At the DFT-r2SCAN level, an O atom (bonded to 3 In; 3.85 Å from the defect) at an O vacancy (charge +2; the missing O was bonded to 3 In; nearest metals In at 1.8 Å, In at 2.1 Å, In at 2.5 Å, In at 3.3 Å and Ga at 3.3 Å) in indium gallium oxide (amorphous, 2 In per 1 Ga) (remark: not checked against measurements; a learned potential made the glass; includes a lasting rearrangement of the glass; without the cell's charged background, about 0.2 eV higher per unit of positive charge; with the core hole its sign may differ) shows an O 1s XPS binding energy shift (initial-state approximation) referenced to the mean of all O sites in the defect-free film of -0.33 eV and a ΔE_B(O 1s, initial state) with respect to the same site in the defect-free cell of -0.29 eV.
At the HSE06 on r2SCAN geometries level, a Ga atom (bonded to 4 O; 3.50 Å from the defect) (the higher in coupling of 2 such) at an O vacancy holding two H (charge +2; as one H on metal and a hydroxyl; the missing O was bonded to 2 In and 1 Ga; nearest metals Ga at 1.9 Å, In at 2.7 Å, Ga at 3.0 Å, Ga at 3.2 Å and In at 3.4 Å) in indium gallium oxide (amorphous, 1 In per 2 Ga) (remark: such values missed their lab check; a learned potential made the glass) shows a NQCC C_Q for Ga-71 of 18.6 MHz.
At the DFT-r2SCAN level, a Si vacancy with added 4 H near the interface of pseudomorphic Si0.75Ge0.25 on Si(001) (3.4 Å into the Si0.75Ge0.25 from interface 1) (remark: one site in one model; not checked against measurements) shows a binding energy (positive if bound) relative to 4 separate atoms of interstitial H 8.3 Å into the Si0.75Ge0.25 (Fermi level at mid-gap of Si0.75Ge0.25) of 8.39 eV and a binding energy (positive if bound) relative to 4 separate atoms of interstitial H 8.3 Å into the Si0.75Ge0.25 (Fermi level at the CBM of Si0.75Ge0.25) of 6.68 eV.
At the DFT-HSE06 level, a regular Si-O bond near the interface of nitrided SiO2 on Si0.75Ge0.25(110) strained to Si (0.0 Å into the amorphous SiO2 from interface 1, total charge 0, reaction: among the atoms of Si-O + H2, a step that breaks H-H and forms Si-H and O-H) (remark: one path at one site in one model; not checked against measurements) shows an IS energy referenced to the separated reactants, neutral site and gas-phase H2 of 0.54 eV and a final-state energy, E_FS, with the bare neutral site and H2 in the gas phase as the energy zero of 1.69 eV.